DFT results

At the TDDFT on the F centre (PBE0, in an embedded cluster) level, ordered SrTe0.5S0.5 (P4/mmm) shows a TDDFT mean energy of the F-centre absorption band of 2.40 eV, a photon energy hν of the lowest F-centre band component (TDDFT) of 2.403 eV and a F-center band splitting (TDDFT) of 0.00 eV. At the TDDFT on the F centre (PBE0, in an embedded cluster) level, the cesium magnesium fluoride Cs2MgF4 (I4/mmm) shows a TDDFT mean energy of the F-centre absorption band of 2.93 eV, a photon energy hν of the lowest F-centre band component (TDDFT) of 2.836 eV and a F-center band splitting (TDDFT) of 0.14 eV. At the TDDFT on the F centre (PBE0, in an embedded cluster) level, KLiTe (P4/nmm) shows a TDDFT mean energy of the F-centre absorption band of 2.13 eV, a photon energy hν of the lowest F-centre band component (TDDFT) of 1.99 eV and a F-center band splitting (TDDFT) of 0.21 eV. According to TDDFT on the F centre (PBE0, in an embedded cluster), K3I2Br (P-3m1) has a TDDFT mean energy of the F-centre absorption band of 2.09 eV, a photon energy hν of the lowest F-centre band component (TDDFT) of 1.95 eV and a F-center band splitting (TDDFT) of 0.22 eV. At the TDDFT on the F centre (PBE0, in an embedded cluster) level, Rb2MgBr4 (I4/mmm) shows a TDDFT mean energy of the F-centre absorption band of 2.42 eV, a photon energy hν of the lowest F-centre band component (TDDFT) of 2.06 eV and a F-center band splitting (TDDFT) of 0.53 eV. At the TDDFT on the F centre (PBE0, in an embedded cluster) level, Cs6SeI4 (R-3c) shows a TDDFT mean energy of the F-centre absorption band of 1.51 eV, a photon energy hν of the lowest F-centre band component (TDDFT) of 1.32 eV and a F-center band splitting (TDDFT) of 0.44 eV. According to TDDFT on the F centre (PBE0, in an embedded cluster), the magnesium oxide MgO (F-43m) has a TDDFT mean energy of the F-centre absorption band of 4.35 eV, a photon energy hν of the lowest F-centre band component (TDDFT) of 4.35 eV and a F-center band splitting (TDDFT) of 0.00 eV. At the TDDFT on the F centre (PBE0, in an embedded cluster) level, zinc-blende BeSe shows a TDDFT mean energy of the F-centre absorption band of 2.62 eV, a photon energy hν of the lowest F-centre band component (TDDFT) of 2.62 eV and a F-center band splitting (TDDFT) of 0.00 eV.